DFT results

| Compound | System | Functional | Remark | Result |
|---|---|---|---|---|
| amorphous oxide with a metal composition of In:Ga:Zn = 1:4:1 | Ga atom (bonded to 4 O; 2.48 Å from the defect) at an O vacancy holding one H (charge +1; as H on metal; the missing O was bonded to 3 Ga; nearest metals Ga at 1.8 Å, Ga at 2.0 Å, Ga at 2.5 Å, Ga at 3.4 Å and In at 3.6 Å) | r²SCAN | such values missed their lab check; a learned potential made the glass | nuclear quadrupole coupling constant C_Q of ⁷¹Ga 22.8 MHz; asymmetry η_Q of the quadrupole coupling tensor 0.42 |
| a-InGaO (In:Ga = 1:5) | Ga atom (bonded to 5 O at 1.87 to 2.11 Å), quenched sample no. 6, free of defects | r2SCAN with semicore states | such values missed their lab check; a learned potential made the glass | nuclear quadrupole coupling constant C_Q of ⁷¹Ga 14.1 MHz |
| a-GaZnO (Ga:Zn = 2:1) | Ga atom (bonded to 4 O; 3.44 Å from the defect) at an O vacancy with one H 3.6 Å away (charge -1; as H on metal; the missing O was bonded to 2 Ga and 1 Zn; the metals nearest to the vacant site are Ga at 1.5 Å, Ga at 1.6 Å, Zn at 2.1 Å, Ga at 3.2 Å and Ga at 3.2 Å) | HSE06 on r2SCAN geometries | such values missed their lab check; a learned potential made the glass; metals trap two of the electrons; includes a lasting rearrangement of the glass | nuclear quadrupole coupling constant C_Q of ⁷¹Ga -18.6 MHz |
| Ga2O3 in the amorphous phase | Ga atom (bonded to 5 O; 3.87 Å from the defect) at interstitial H (charge -1; as a hydroxyl; nearest metals Ga at 2.4 Å, Ga at 2.5 Å, Ga at 2.7 Å, Ga at 2.9 Å and Ga at 3.2 Å) | HSE06 on r2SCAN geometries | such values missed their lab check; a learned potential made the glass; metals trap two of the electrons; includes a lasting rearrangement of the glass | nuclear quadrupole coupling constant C_Q of ⁷¹Ga 16.5 MHz |
| a-GaZnO (Ga:Zn = 5:1) | Ga atom (bonded to 5 O at 1.81 to 2.11 Å), quenched sample no. 8, free of defects | LAK on r2SCAN geometries | such values missed their lab check; a learned potential made the glass | nuclear quadrupole coupling constant C_Q of ⁷¹Ga -20.2 MHz |
| amorphous oxide with a metal composition of In:Ga:Zn = 2:3:1 | Ga atom (bonded to 4 O; 2.32 Å from the defect) at an O vacancy (charge +2; the missing O was bonded to 1 In and 2 Ga; nearest metals In at 2.0 Å, Ga at 2.3 Å, Ga at 2.5 Å, Ga at 3.5 Å and Ga at 3.7 Å) | LAK on r2SCAN geometries | such values missed their lab check; a learned potential made the glass; includes a lasting rearrangement of the glass | nuclear quadrupole coupling constant C_Q of ⁷¹Ga 24.8 MHz |
| a-InGaO (In:Ga = 1:1) | Ga atom (bonded to 4 O; 2.84 Å from the defect) at interstitial H (charge -1; as H on metal; nearest metals In at 1.7 Å, Ga at 2.7 Å, In at 2.8 Å, Ga at 2.8 Å and Ga at 3.4 Å) | r²SCAN | such values missed their lab check; a learned potential made the glass; usually not the lowest form at this charge | nuclear quadrupole coupling constant C_Q of ⁷¹Ga -12.6 MHz; asymmetry η_Q of the quadrupole coupling tensor 0.61 |
| a-InGaO (In:Ga = 1:2) | Ga atom (neighbours O at 1.83, 1.85, 1.89 and 1.91 Å; nearest metal Ga at 3.04 Å; 3.76 Å from the defect) at an O vacancy (charge +2; the missing O was bonded to 1 In and 2 Ga; nearest metals In at 2.1 Å, Ga at 2.2 Å, Ga at 2.4 Å, Ga at 3.0 Å and Ga at 3.7 Å) | LAK on r2SCAN geometries | such values missed their lab check; a learned potential made the glass; includes a lasting rearrangement of the glass | nuclear quadrupole coupling constant C_Q of ⁷¹Ga 24.7 MHz; asymmetry η_Q of the quadrupole coupling tensor 0.34 |
| a-GaZnO (Ga:Zn = 1:1) | Ga atom (bonded to 4 O; 2.29 Å from the defect) at interstitial H (charge -1; as a hydroxyl; nearest metals Ga at 2.3 Å, Zn at 2.4 Å, Zn at 2.6 Å, Zn at 2.7 Å and Zn at 2.9 Å) | LAK on r2SCAN geometries | such values missed their lab check; a learned potential made the glass; metals trap two of the electrons | nuclear quadrupole coupling constant C_Q of ⁷¹Ga -18.5 MHz |
| a-GaZnO (Ga:Zn = 1:2) | Ga atom (bonded to 4 O; 3.39 Å from the defect) at interstitial H (charge -1; as H on metal; nearest metals Zn at 1.7 Å, Ga at 1.8 Å, Ga at 2.7 Å, Zn at 2.8 Å and Zn at 3.0 Å) | r²SCAN | such values missed their lab check; a learned potential made the glass; usually not the lowest form at this charge; includes a lasting rearrangement of the glass | nuclear quadrupole coupling constant C_Q of ⁷¹Ga -13.0 MHz; asymmetry η_Q of the quadrupole coupling tensor 0.53 |
| amorphous In-Ga oxide (In:Ga = 2:1) | Ga atom (bonded to 4 O; 2.83 Å from the defect) at interstitial H (charge +1; as a hydroxyl; nearest metals Ga at 2.4 Å, In at 2.6 Å, Ga at 2.8 Å, Ga at 2.9 Å and In at 3.0 Å) | HSE06 on r2SCAN geometries | such values missed their lab check; a learned potential made the glass | nuclear quadrupole coupling constant C_Q of ⁷¹Ga -16.3 MHz |